Computed values

Crystal & Method & Remark & Bond dissociation enthalpy, ΔH_298 [kJ mol⁻¹] \\
\hline
gas-phase reaction CrO2(NEt2)2 → CrO2(NEt2) + NEt2 & r2SCAN-D4//PBE0-D3(BJ) & not checked against measurements & 247.2 \\